Computed values

According to DFT-r2SCAN, tetragonal Ca<sub>3</sub>Cu<sub>2</sub>FeN<sub>4</sub> (calcium copper iron nitride) (space group #115) has a density ρ of 4.26 g cm⁻³, an energy above the convex hull of competing phases of 71 meV atom⁻¹, a cohesive energy (E<sub>coh</sub>) of 4.37 eV per atom and an electronic density of states at the Fermi level N(E<sub>F</sub>) of 0.50 per eV per atom. According to DFT-r2SCAN, LaZn2Ga2 (space group I4/mmm) has a density ρ of 6.98 g cm⁻³, an energy above the convex hull of competing phases of -25 meV atom⁻¹, a cohesive energy (E<sub>coh</sub>) of 3.10 eV per atom and an electronic density of states at the Fermi level N(E<sub>F</sub>) of 0.26 per eV per atom.